r2SCAN meta-GGA predicts that TiRu on ZnO(000-1) has a γ_int of -0.60 J/m².